First-principles data

compound & symmetry & system & functional & remark & result \\
\hline
the reaction Al(CH2CHCH2)(CH3)* → Al(CH2CHCH2)* + CH3* on Al-terminated NiAl(100) & - & - & r2SCAN+rVV10//rev-vdW-DF2 & this method puts whole depositions too far uphill & reaction energy (each species adsorbed separately) -0.62 eV \\
second intermediate in the aqueous cleavage of the Si-O bond of Si(OH)2-O in the ring Si(OH)2O(SiH2O)4 (a cluster model of SiO2) by H3PO4 with H3O⁺ & - & 3 further explicit waters, etchant at 1 mol/L, its parts already together, associative path; at this point: adduct & B3LYP-D4/C-PCM & - & Si-O distance (bond to the leaving group) 1.941 Å \\
Al–O bond cleavage in Al(OH)F(H2O)-OAl(OH)2(H2O) (a cluster model of Al2O3) by H3PO4 in aqueous solution & - & 3 further explicit waters, etchant at 1 mol/L, a path on which the metal first binds the new group & r2SCAN-D4/SMD//B3LYP-D4 & this method missed its lab check; the metal has fewer neighbors than in many solids, so may react far more easily than its film; the metal may hold too few waters; ωB97M-V's barriers on metals are below measured ones; forms with a further bridge, which can be much lower, were left out & Gibbs energy barrier at 25 °C (largest rise from the reactants or any minimum reached first) 56.7 kJ/mol; log10 of the Eyring rate per bond in s⁻¹ (25 °C, 1 mol/L of etchant) 2.9 \\
Mg and Ge co-doped wurtzite AlN (4.17% and 4.17% of cation sites, respectively) & - & stress-free, one quasi-random Al44Mg2Ge2N48 cell, uniform polarization reversal through the layered hexagonal structure & HSE06 on r2SCAN+rVV10 geometries & not checked against measurements & switching barrier 231.9 meV per formula unit \\
H3O⁺-assisted hydrolysis of TaO(OH)2–OTaO(OH)2 (a cluster mimicking Ta2O5) at the Ta–O bond in water & - & 2 further explicit waters, etchant at 1 mol/L, hydrolysis & ωB97M-V/SMD//B3LYP-D4 & this method missed its lab check; rough, as its top isn't a saddle; the metal has fewer neighbors than in many solids, so may react far more easily than its film; the metal may hold too few waters; ωB97M-V's barriers on metals are below measured ones; forms with a further bridge, which can be much lower, were left out & Gibbs energy barrier at 25 °C (largest rise from the reactants or any minimum reached first) 55.8 kJ/mol; log10 of the Eyring rate per bond in s⁻¹ (25 °C, 1 mol/L of etchant) 3.0 \\
W-site P in amorphous W4N & - & mean over sites & r2SCAN meta-GGA & a learned potential made the glass & Bader charge of P -1.01 e; Bader volume of P 16.2 Å³; magnetic moment of P 0 μB; distance from P to its nearest atom 2.42 Å \\
Cu3Al & Pmmn & free-standing 0.63 nm thick (100) film, with the a axis shorter than b, 3 atomic layers & RPBE on rescaled r2SCAN geometries & not checked against measurements & excess energy over the bulk crystal (0 K) 0.276 eV/atom; excess energy per nominal surface area (0 K) 1.10 J/m² \\
quartz-type germanium dioxide & - & F interstitial migration, path: the lowest for long-range travel along one line, charge +1 & HSE06 hybrid DFT & not checked against measurements & migration barrier 1.45 eV \\
gas-phase reaction HfHF3 + H2 → HfH2F2 + HF & - & - & collision-limit rate theory on ωB97M-V//ωB97X-D3(BJ) & this method missed its lab check on rates; no saddle was found, and the real rate may be far lower & log10 of an upper bound on the rate constant in cm³ molecule⁻¹ s⁻¹ (100 °C, high-pressure limit) -38.5; log10 of an upper bound on the rate constant in cm³ molecule⁻¹ s⁻¹ (200 °C, high-pressure limit) -32.0; log10 of an upper bound on the rate constant in cm³ molecule⁻¹ s⁻¹ (300 °C, high-pressure limit) -27.8; log10 of an upper bound on the rate constant in cm³ molecule⁻¹ s⁻¹ (400 °C, high-pressure limit) -24.9 \\
bare WC(0001), ending in W & - & ordered monolayer of the phosphonic acid C4H11O3P (R-PO(OH)2 → RPO3H* + ½ H2, R = butyl), 3.42 molecules per nm², 1 per cell & rev-vdW-DF2 & this kind of calculation missed its lab check & monolayer thickness (from the uncoated surface's top atom to the molecules', not counting H) 6.7 Å \\
T-phase (P42/nmc) Hf0.5Zr0.5O2 (101) film with 5 layers of metal ions and vacuum on both sides & - & indexed on a 3.6 × 3.6 × 5.2 Å cell, Hf and Zr in alternate planes, with 1 NH3 taken up on each face per 45 Å² cell & PBEsol on r2SCAN+rVV10 geometries & not checked against measurements; the bare film is only metastable; it may have no barrier to the lower form; only metastable & energy change from the bare film (per NH3 taken up, negative if favorable) -1.298 eV \\
amorphous In-Zn oxide (In:Zn = 5:1) & - & O atom (bonded to 3 In and 1 Zn; 3.37 Å from the defect) at an O vacancy (charge 0; the missing O was bonded to 2 In and 2 Zn; nearest metals In at 1.6 Å, Zn at 1.9 Å, In at 2.2 Å, Zn at 2.7 Å and In at 3.8 Å) & r2SCAN meta-GGA & not checked against measurements; a learned potential made the glass; it may ionize in a larger cell; with the core hole its sign may differ & initial-state O 1s binding-energy shift (relative to its element's mean in the defect-free film) 0.39 eV; initial-state O 1s binding-energy shift (relative to the same atom without the defect) 0.07 eV \\
otherwise clean 2×1 surface of fully strained Si0.5Ge0.5(001) on Si, in-plane strain −2.0% & - & reaction SnH2* → SnH* + H* (decomposition of an adsorbed fragment; the group's H moves to a surface Si atom that is two bonds from its site) bridging the two atoms of one dimer (Si and Si), 2.36 nm² cell & r2SCAN+rVV10 & one random arrangement of the alloy & zero-point correction to the activation barrier -0.07 eV; zero-point correction to the reaction energy 0.03 eV \\
reaction Ir(MeCp)(chd)* → Ir(cyclo[C(CH2)CHCHCHCH])(chd)* + H* on Ir(100) & - & chd: 1,3-cyclohexadiene & RPBE//rev-vdW-DF2 & an adsorbate's ring lies on the surface, and has nearly left its metal & activation barrier from the adsorbed reactant 0.91 eV \\
pristine monoclinic HfO2(001) & - & C atom (bonded to 3 H and Ga; one of 2 alike) of intact adsorbed GaMe3, coverage 0.95 per nm² & r2SCAN ΔSCF on r2SCAN+rVV10 geometries & not checked against measurements; the surface is metastable, as it has a lower form & core-level C 1s binding-energy shift (relative to C bonded to 3 H and Ga in gaseous GaMe3) -0.50 eV; initial-state part of the C 1s shift (relative to C bonded to 3 H and Ga in gaseous GaMe3) 0.53 eV; final-state (screening) part of the C 1s shift (relative to C bonded to 3 H and Ga in gaseous GaMe3) -1.03 eV \\
OH-terminated α-cristobalite SiO2(101) with 4.9 single Si-OH groups per nm² & - & band of the O-H stretch of weakly hydrogen-bonded OH bonded to Si (one mode per cell) at the reacting site before the step Y-O-H* + HfCl4 → Y-O-HfCl3* + HCl (earlier: YCp3 binds at O-H and loses Cp as CpH, then H2O replaces the grafted group's Cp with OH, releasing CpH (twice)), 1.6 nm² cell & r2SCAN+rVV10 & such values missed their lab check in r2SCAN+rVV10; one OH had gained or lost an atom beforehand, which the equation doesn't show; noisy force constants; rough for a hydrogen-bonded group & anharmonic wavenumber (Morse estimate) 3485 cm-1 \\